First-principles data

AlHfInY [#99] by LDA => computed band gap 0.0 eV
KNaSe [#216] by sX-LDA => computed band gap 2.4 eV
InPd<sub>3</sub> [#221], +2% [001] uniaxial strain, lateral dimensions fixed by r²SCAN => computed band gap 0.0 eV
AgInTe<sub>2</sub> [#115] by evGW@r2SCAN => computed band gap 0.5 eV [measured: AgInTe2 (I-42d): band gap = 1.0 eV (bulk)]